NaAgMn2Br6 (R3) by r²SCAN+U+rVV10 => volume 26.2 Å³/atom
BaCo$_{2}$O$_{11}$Sn$_{4}$ (C2/c) by HSE06 => theoretical least direct gap 2.54 eV, theoretical band gap with spin-orbit coupling 2.46 eV
CaNa$_{2}$O$_{12}$V$_{4}$ (P4/nbm) by r2SCAN => hole mass (in the ab plane) 13 m_e, hole mass (along c) 1.9 m_e
RuSc$_{6}$Zn$_{5}$ (Cmmm) by r2SCAN => formation energy -0.47 eV/atom
Ag$_{3}$AlGa$_{2}$Se$_{6}$ (I$\bar{4}$) by HSE06 => theoretical least direct gap 1.69 eV, theoretical band gap with spin-orbit coupling 1.65 eV
BaSr2AgCl8 (P-1) by r²SCAN+rVV10 => net magnetic moment 0.00 μB/atom
C22H28F2O9 (C2) by r²SCAN+rVV10 => electron density of states mass 6.1 m_e, effective density of conduction states at 300 K 3.8e+20 per cm³, distance to the next conduction band 0.21 eV, hole mass 8.5 m_e, hole density of states mass 5.9 m_e, effective density of valence states at 300 K 3.6e+20 per cm³
Mn$_{2}$O$_{9}$RuSr$_{3}$ (P$\bar{3}$m1), Mössbauer signal from 99Ru nuclei by r2SCAN => isomer shift against Ru metal (Ru) 0.01 mm/s, quadrupole coupling (Ru) 0.00 mm/s, field gradient Vzz (Ru) -0.022 ×10²¹ V/m², field gradient's asymmetry (Ru) 0.00
Mg3AuAl3Si2 (P-62m) by r2SCAN (remark: metallic, and in good metals electrons carry most of the heat) => electronic thermal conductivity by Wiedemann Franz at 300 K 33 W/(m K), bulk over shear modulus 1.71, longitudinal sound speed 6.06 km/s, transverse sound speed 3.47 km/s, mean sound speed 3.86 km/s, Debye temperature 442 K, minimum lattice thermal conductivity 1.1 W/(m K)
ScFe5Al7 (Imm2) by r2SCAN => plasma frequency 3.04 eV, rms Fermi velocity 3.87 ×10⁵ m/s, resistivity times mean free path 22.6 ×10⁻¹⁶ Ω m², lowest plasma frequency 2.17 eV, highest plasma frequency 3.87 eV, resistivity times mean free path along best axis 15.3 ×10⁻¹⁶ Ω m²
MnSiZr (P$\bar{6}$2m) by r2SCAN => states at the Fermi level per eV per atom of its element (Zr 4d) 0.52, states at the Fermi level per eV per atom of its element (Mn 3d) 0.39, states at the Fermi level per eV per atom of its element (Si 3p) 0.22
plutonium diboride (PuB$_{2}$) (P6/mmm) by r2SCAN => reflectance (450 nm) 51 %, reflectance (550 nm) 57 %, reflectance (633 nm) 57 %, reflectance (650 nm) 58 %
InLa$_{14}$Sn (P4/mmm) by r2SCAN => theoretical band gap with spin-orbit coupling 0.00 eV
Cl$_{7}$SeV$_{3}$ (Cm) by r²SCAN+U+rVV10 => electron density of states mass 10 m_e, effective density of conduction states at 300 K 8.3e+20 per cm³, distance to the next conduction band of its spin 0.01 eV, hole mass 6.0 m_e, hole mass within layers 15 m_e, hole density of states mass 5.3 m_e
IMnNiO$_{6}$ (C2/c) by r²SCAN+U => mean Bader charge (Ni) 1.38 e, mean Bader charge (Mn) 1.89 e, mean Bader charge (I) 3.61 e, mean Bader charge (O) -1.15 e
Co$_{4}$Ge$_{4}$Y$_{3}$ (Immm) by r2SCAN => magnetisation 0.11 T, spin polarisation at Fermi level -17 %
AuPt$_{2}$Sc (P4/mmm) by r2SCAN => resistivity times mean free path along worst axis 62.9 ×10⁻¹⁶ Ω m²
RaHgAs2O7 (P-1) by r2SCAN => energy above hull 0.0 meV/atom, cohesive energy 4.15 eV/atom, density 6.63 g/cm³, formation energy with spin-orbit coupling -1.638 eV/atom
Cu$_{2}$GaHf (P6$_{3}$/mmc) by r2SCAN (remark: metallic, and in good metals electrons carry most of the heat) => bulk over shear modulus 2.17, longitudinal sound speed 4.77 km/s, transverse sound speed 2.55 km/s, mean sound speed 2.85 km/s, Debye temperature 345 K, minimum lattice thermal conductivity 0.91 W/(m K)
Ba$_{2}$S$_{5}$Te$_{2}$ (P$\bar{1}$) by r²SCAN+rVV10 => mean Bader basin volume (Ba) 27.1 Å³, mean Bader basin volume (Te) 30.9 Å³, mean Bader basin volume (S) 31.0 Å³
Ce$_{2}$Ni$_{3}$Si$_{5}$ (Ibam) by r2SCAN => shear modulus 83.1 GPa, Young's modulus 205 GPa, Poisson ratio 0.23, density 6.34 g/cm³, hydrostatic bulk modulus 127 GPa, universal anisotropy index 0.22
Al$_{5}$PdRu$_{4}$ (P4/mmm) by r2SCAN => unscreened plasma energy of free electrons 5.95 eV, least unscreened plasma energy over polarisations 4.46 eV, lowest plasmon 22.66 eV, plasmonic quality −ε1/ε2 at 633 nm 0.24, sunlight absorbed by an opaque piece 38 %, daylight through a 10 nm film 48 %
EuLu$_{2}$O$_{4}$ (Pnma) by r2SCAN => elastic constant (C44) 80.1 GPa, elastic constant (C55) 66.5 GPa, elastic constant (C66) 67.6 GPa
AgAu$_{2}$In$_{2}$ (P4/mbm) by r2SCAN => resistivity times mean free path along worst axis 14.5 ×10⁻¹⁶ Ω m²